1. Pd2B (C2/m), on the lattice of Ni2B: r2SCAN+rVV10 density of states within about 0.2 eV of the Fermi level 0.215 states/eV per atom
2. Rh2In2Sn (No. 164), under biaxial strain of +3% in the (0001) plane, other dimensions fixed: DFT (LDA) density of states within about 0.2 eV of the Fermi level 0.569 states/eV per atom
3. Nb3C (Cmcm), on the lattice of V3C: DFT-HSE06 density of states within about 0.2 eV of the Fermi level 0.346 states/eV per atom
4. Mo2AlC (P63/mmc), on the lattice of Ta2AlC: DFT-HSE06 density of states within about 0.2 eV of the Fermi level 0.440 states/eV per atom